Within DFT (PBEsol), FeZr2Si3 [P63/mmc] is found to have an atomic volume of 14 A^3/atom.

Within r2SCAN meta-GGA, Mn2PtSc3 [P4/mmm] is found to have a compression modulus of 80 GPa.

Within HSE06 hybrid DFT, Al2W2O7 [C2/m] (at 5 GPa) (remark: doubtful: it relaxed to a cell whose proportions differ from the given one's by over 8%) is found to have a calculated band gap of 0.5 eV.

copper aluminum telluride [Pmn21] was studied in r2SCAN meta-GGA, where its atomic volume equals 28 A^3/atom.

Al7P2BiSb4 [R3m] was studied in PET-OMat-S (machine-learned potential), where its E_form equals -0.2 eV atom⁻¹.

Within SevenNet-0 (machine-learned potential), Sr2Cu2BiSb [P-4m2] (on the lattice of Ca2Cu2BiSb) is found to have a G_VRH of 17.65 GPa, an isotropic Young's modulus in the Voigt–Reuss–Hill (VRH) scheme of 48.75 GPa, a single-crystal elastic constant C11 of 92.33 GPa, a single-crystal elastic constant C12 of 71.45 GPa, a single-crystal elastic constant C13 of 41.16 GPa and a single-crystal elastic constant C33 of 120.9 GPa.

Within HSE06 hybrid DFT, NaLaIn2Cl6 [R3] is found to have an electron effective mass of 0.79 m0.

AgCrHf2 [P4/mmm] was studied in DFT (PBEsol), where its E_form equals 0.0 eV atom⁻¹.

Within DFT-LDA, AlMg2Si2 [Immm] (under uniaxial strain of +0.8% in the [010] direction) is found to have a N(E) within ~0.2 eV of E_F of 0.324 states/eV per atom, a strain energy of 0.738 meV/atom and a σ_uniaxial (tensile > 0) of 1.423 GPa.

Within DFT (PBEsol), Cu2ScYO4 [P-3m1] (remark: without LO-TO splitting) is found to have a top zone-centre optical mode of 734 cm⁻¹.

Within r2SCAN meta-GGA, InGaP2 [P3m1] (+0.75% biaxial strain in the (0001) plane) is found to have a lattice parameter a of 4.031 Å, a length of lattice vector c of 6.600 Å, a theoretical density of 4.408 g cm⁻³, a ⟨d_NN⟩ of 2.420 Å, a shortest In–neighbor distance in the first coordination shell of 2.510 Å and a longest center-to-vertex distance in the In coordination polyhedron of 2.559 Å.

Re4TaTi [F-43m] was studied in LAK (remark: doubtful: it includes the strain energy of another functional's geometry), where its E_form equals -0.2 eV atom⁻¹.

stannous oxide [Cmce] (under 6 GPa pressure) was studied in r2SCAN+D3(BJ), where its hole effective mass (harmonic mean over directions) equals 0.729 m0.

FeTiN [P4/nmm] (spin spiral with a rotation angle of 90°) was studied in r2SCAN meta-GGA, where its N(E) within ~0.4 eV of E_F equals 0.549 states/eV per atom and its largest atomic spin magnetic moment equals 2.417 Bohr magnetons.

CuLiSe [P63/mmc] was studied in DFT (PBEsol), where its hole effective mass (harmonic mean over directions) equals 0.152 m0.

ordered Cd0.75Hg0.25Se [Pmm2] was studied in HSE06 hybrid DFT, where its electron effective mass equals 0.08 m0.

HgBeGe2P4 [Ama2] was studied in DFT (PBEsol), where its E_form equals -0.1 eV atom⁻¹.

Within MACE-MPA-0 (machine-learned potential), Al3S4 [Fd-3m] is found to have a minimum optical phonon frequency ω_min at the Γ point (imaginary modes negative) of 133.0 cm⁻¹.

Within DFT (PBEsol), copper chromium disulfide [P63/mmc] is found to have an E_form of -0.5 eV atom⁻¹.

Within PET-OMat-S (machine-learned potential), InCuNi2 [P4/mmm] is found to have a minimum optical phonon frequency ω_min at the Γ point (imaginary modes negative) of 113.8 cm⁻¹.

ZnMgSi2O6 [P3m1] was studied in DFT (PBEsol), where its hole effective mass (harmonic mean over directions) equals 1.565 m0 and its 50th-percentile optical transition energy equals 9.700 eV.

Pb2Mg2CsAs3 [Pmmm] (lattice parameters set to CsMg2Cd2As3 values) was studied in revTPSS, where its N(E) within ~0.2 eV of E_F equals 0.165 states/eV per atom.

CdZnLa4As8 [I-42m] (under uniaxial strain of +1.5% in the [100] direction) was studied in r2SCAN meta-GGA, where its length of lattice vector c equals 21.30 Å, its theoretical density equals 6.358 g cm⁻³, its ⟨d_NN⟩ equals 2.778 Å, its shortest La–neighbor distance in the first coordination shell equals 3.025 Å, its longest center-to-vertex distance in the La coordination polyhedron equals 3.462 Å and its mean lateral strain ε_lat equals -0.388 %.

VCo [Pm-3m] (under uniaxial strain of +1% in the [110] direction) was studied in HSE06 hybrid DFT, where its magnetization M equals 1.0 μ_B/atom.

Within DFT (PBEsol), Ce2S2Te [P-3m1] (on the lattice of Lu2S2Te) is found to have a single-crystal elastic constant C44 of 51.02 GPa, a largest atomic spin magnetic moment of 0.853 Bohr magnetons, a Poisson's ratio ν_H in the Hill approximation of 0.357, a longitudinal sound velocity v_l (polycrystalline) of 4.283 km/s, a transverse wave speed c_T in a polycrystalline solid of 2.022 km/s and a Debye characteristic temperature from elastic data of 233.7 K.

Sr2SeI2 [R-3m] was studied in rVV10, where its G_VRH equals 11.29 GPa, its isotropic Young's modulus in the Voigt–Reuss–Hill (VRH) scheme equals 28.78 GPa, its single-crystal elastic constant C11 equals 42.78 GPa, its single-crystal elastic constant C12 equals 12.41 GPa and its single-crystal elastic constant C13 equals 13.24 GPa.

Within DFT (PBEsol), Ca2Pb2SbPAs2 [P1] is found to have an E_form of -0.3 eV atom⁻¹.

Within DFT-LDA, Sn3In3SrBa2H3 [R3] is found to have a calculated band gap of 0.2 eV.

Within DFT (PBEsol), NiIrP [P4/nmm] is found to have an E_form of -0.5 eV atom⁻¹.

Within HSE06+D3, C6H12S2 [P-1] (under 1 GPa pressure) is found to have a calculated smallest direct gap of 3.371 eV.

Nb4Ti [I4/m] was studied in PET-MAD-S 1.6 (machine-learned potential) (remark: without LO-TO splitting), where its top zone-centre optical mode equals 199 cm⁻¹.

Within GW (G0W0 from HSE06), AsF3 [Ama2] is found to have an energy at which optical absorption first reaches 10 per micrometre of 9.973 eV, an optical reflectance for 589 nm light of 3.297 %, a real refractive index (589 nm) of 1.444, a k at 589 nm of 0.000, a real refractive index (193 nm) of 1.538 and a k at 193 nm of 0.000.